At the PBEsol level, Fe_Cu at the 1/2⟨110⟩ edge dislocation in Cu [Fm-3m, #225] (Burgers vector 1/2⟨110⟩, line along ⟨112⟩, glide plane (111), one defect per 8.7 Å of line) (remark: the same calculation in r2SCAN missed its lab check; only the best place tried, as it's hardly bound or is repelled) shows a defect–dislocation binding energy, positive for attraction of 0.00 eV.
According to HSE06 on r2SCAN geometries, Cr_Ga at the As core of the 30° Shockley partial dislocation in GaAs [F-43m, #216] (Burgers vector 1/6⟨112⟩, line along ⟨110⟩, glide plane (111), core structure: glide set, with its core atoms paired along the line, one defect per 16.0 Å of line) (remark: the same calculation in r2SCAN missed its lab check in Si) has a binding energy to the dislocation in charge state 0 (positive = attractive) of 0.71 eV.
According to r2SCAN, 90° Shockley partial dislocation with an Cl interstitial in Ge [Fd-3m, #227] (Burgers vector 1/6⟨112⟩, line along ⟨110⟩, glide plane (111), core structure: glide set, with the double-period reconstruction, one defect per 16.1 Å of line) (remark: this method missed its lab check in Si) has a dislocation binding energy for a Fermi level 0.02 eV above the valence band maximum, positive if attractive of 1.61 eV and a dislocation binding energy for a Fermi level 0.24 eV above the valence band maximum, positive if attractive of 1.74 eV.
At the dielectric-dependent r2SCAN hybrid on r2SCAN geometries level, interstitial H at the threading mixed (a+c) dislocation in GaN [P63mc, #186] (Burgers vector 1/3⟨11-23⟩, line along [0001], glide plane (1-100), lowest core structure found, one defect per 10.4 Å of line) (remark: the same calculation in r2SCAN missed its lab check in Si; may not be converged with the cell's size) shows a binding energy to the dislocation in charge state +1 (positive = attractive) of 2.51 eV.
According to RPBE on PBEsol geometries, the H interstitial at a ⟨100⟩ edge dislocation in W [Im-3m, #229] (Burgers vector ⟨100⟩, line along ⟨011⟩, glide plane (011), one defect per 8.9 Å of line) (remark: the same calculation in r2SCAN missed its lab check) has a defect–dislocation binding energy, positive for attraction of 1.22 eV.
According to r2SCAN, S on C's site at the C core of the basal 30° Shockley partial in SiC [P63mc] (4H polytype, Burgers vector 1/3⟨1-100⟩, line along ⟨11-20⟩, glide plane (0001), core structure: glide set, with its core atoms paired along the line, one defect per 12.3 Å of line) (remark: this method missed its lab check in Si) has a binding energy to the dislocation (positive = attractive) for a mid-gap Fermi level, charge state 0 at the core and +2 in the bulk of 2.25 eV, a binding energy to the dislocation in charge state +2 (positive = attractive) of 0.69 eV, a binding energy to the dislocation in charge state +1 (positive = attractive) of 2.69 eV and a binding energy to the dislocation in charge state 0 (positive = attractive) of 4.14 eV.
According to HSE06 on r2SCAN geometries, H interstitial at the interstitial-type Frank partial dislocation in Si [Fd-3m, #227] (Burgers vector 1/3⟨111⟩, line along ⟨110⟩, fault plane (111), core structure: 5/7 ring, with every atom fourfold, one defect per 15.4 Å of line) (remark: the same calculation in r2SCAN missed its lab check) has a dislocation binding energy for a Fermi level 0.19 eV above the valence band maximum, positive if attractive of 0.68 eV and a dislocation binding energy for a Fermi level 0.8 eV above the valence band maximum, positive if attractive of 0.94 eV.
According to PBEsol, interstitial Ir at the 1/2⟨110⟩ 60° dislocation in Ir [Fm-3m] (Burgers vector 1/2⟨110⟩, line along ⟨110⟩, glide plane (111), one defect per 8.1 Å of line) (remark: the same calculation in r2SCAN missed its lab check in other metals; may not be converged with the cell's size) has a defect–dislocation binding energy, positive for attraction of 7.60 eV.
At the PBEsol level, oxygen interstitial at a 71° mixed dislocation with Burgers vector b = 1/2⟨111⟩ in Mo [Im-3m, #229] (Burgers vector 1/2⟨111⟩, line along ⟨111⟩, glide plane (110), one defect per 8.1 Å of line) (remark: the same calculation in r2SCAN missed its lab check in other metals) shows a defect–dislocation binding energy, positive for attraction of 2.21 eV.
According to PBEsol, Mg on Ta's site at the 1/2⟨111⟩ screw dislocation in Ta [Im-3m] (Burgers vector 1/2⟨111⟩, line along ⟨111⟩, one defect per 8.5 Å of line) (remark: the same calculation in r2SCAN missed its lab check) has a defect–dislocation binding energy, positive for attraction of 0.12 eV.
According to r2SCAN on RPBE geometries, Mo_Ni at the 1/2⟨110⟩ edge dislocation in Ni [Fm-3m, #225] (Burgers vector 1/2⟨110⟩, line along ⟨112⟩, glide plane (111), one defect per 8.7 Å of line) (remark: this method missed its lab check) has a defect–dislocation binding energy, positive for attraction of 0.40 eV.
At the dielectric-dependent r2SCAN hybrid on r2SCAN geometries level, Si substituting for Al at an a-type threading edge dislocation (TED) in AlN [P63mc, #186] (Burgers vector 1/3⟨11-20⟩, line along [0001], glide plane (1-100), core structure: 4 ring, one defect per 10.0 Å of line) (remark: the same calculation in r2SCAN missed its lab check in Si; the clean core has a lower form, which was corrected for) shows a binding energy to the dislocation in charge state +1 (positive = attractive) of 0.88 eV.
At the RPBE on PBEsol geometries level, Al_Ru at the prismatic ⟨a⟩ edge dislocation in Ru [P63/mmc, #194] (Burgers vector 1/3⟨11-20⟩, line along [0001], glide plane (1-100), one defect per 8.5 Å of line) (remark: the same calculation in r2SCAN missed its lab check in other metals) shows a defect–dislocation binding energy, positive for attraction of 0.97 eV.